When the nitrogen-nitrogen pair (N$_{O}$–N$_{O}$) in bixbyite Y$_{2}$O$_{3}$ (charge -1, spin 1/2, about C2 symmetry, nucleus: Y with 1 N at 2.29 Å and 5 O at 2.29 to 2.34 Å, 2.29 Å from the atom with the most spin, mean of 2 alike) is calculated with DFT-HSE06 (remark: this charge is never the stable one; the isotropic part lacks core polarization), the isotropic hyperfine constant a of yttrium-89 is 3.05 MHz and the axial component b of the ⁸⁹Y hyperfine tensor (where A∥ = a + 2b) is -0.27 MHz.
We ran DFT-HSE06 on the aluminum-yttrium pair (Al$_{Si}$–Y$_{Zr}$) in ZrSiO$_{4}$ (space group I4$_{1}$/amd) (charge -1, spin 1/2, about Cs symmetry, nucleus: Y with 8 O at 2.18 to 2.41 Å, part of the defect, 2.3 Å from the atom with the most spin) (remark: the isotropic part lacks core polarization) and found that its isotropic hyperfine constant a of yttrium-89 is 4.52 MHz and its axial component b of the ⁸⁹Y hyperfine tensor (where A∥ = a + 2b) is 0.22 MHz.
We ran r²SCAN on HSE06 geometries on N on O's site next to Y on Hf's site in HfSiO4 (space group I41/amd) (charge 0, spin 1, about Cs symmetry, nucleus: Y with 7 O at 2.19 to 2.38 Å and 1 N at 2.68 Å, part of the defect, 2.68 Å from the atom with the most spin) (remark: the isotropic part lacks core polarization) and found that its isotropic hyperfine constant a of yttrium-89 is 1.13 MHz and its axial component b of the ⁸⁹Y hyperfine tensor (where A∥ = a + 2b) is -1.30 MHz.
When an yttrium atom occupying a germanium lattice site in rutile GeO$_{2}$ (charge 0, spin 1/2, about Cs symmetry, nucleus: Y with 8 O at 2.05 to 3.02 Å, part of the defect, 2.3 Å from the atom with the most spin) is calculated with r²SCAN on HSE06 geometries (remark: the isotropic part lacks core polarization), the isotropic hyperfine constant a of yttrium-89 is 3.53 MHz and the axial component b of the ⁸⁹Y hyperfine tensor (where A∥ = a + 2b) is 0.18 MHz.
We ran DD-PBE0 on HSE06 geometries on Y on Hf's site next to interstitial H in HfO2 (space group Pca21) (charge -1, spin 1/2, about C1 symmetry, nucleus: Y with 7 O at 2.19 to 2.36 Å and 1 H at 2.39 Å, part of the defect, 2.39 Å from the atom with the most spin) (remark: this charge is never the stable one; the electron may be partly the host's own; the isotropic part lacks core polarization) and found that its isotropic hyperfine constant a of yttrium-89 is 4.79 MHz and its axial component b of the ⁸⁹Y hyperfine tensor (where A∥ = a + 2b) is 0.09 MHz.
We ran DD-PBE0 on HSE06 geometries on the nitrogen-yttrium pair (N$_{O}$–Y$_{Zr}$) in ordered Hf$_{0.5}$Zr$_{0.5}$O$_{2}$ (space group Pc) (polar orthorhombic phase, Hf and Zr in alternate (001) planes, charge +1, spin 1/2, on the O site with 2 Hf and 1 Zr at a mean 2.11 Å, about C1 symmetry, nucleus: Y with 7 O at 2.15 to 3.02 Å and 1 N at 2.62 Å, part of the defect, 2.62 Å from the atom with the most spin) (remark: the isotropic part lacks core polarization) and found that its isotropic hyperfine constant a of yttrium-89 is -15.8 MHz and its axial component b of the ⁸⁹Y hyperfine tensor (where A∥ = a + 2b) is -2.90 MHz.
When the magnesium-yttrium pair (Mg$_{Al}$–Y$_{Al}$) in α-Al$_{2}$O$_{3}$ (space group R$\bar{3}$c) (charge +1, spin 1, about C1 symmetry, nucleus: Y with 8 O at 2.07 to 3.04 Å, part of the defect, 3.11 Å from the atom with the most spin) is calculated with DD-PBE0 on HSE06 geometries (remark: the isotropic part lacks core polarization), the isotropic hyperfine constant a of yttrium-89 is -8.34 MHz and the axial component b of the ⁸⁹Y hyperfine tensor (where A∥ = a + 2b) is -2.09 MHz.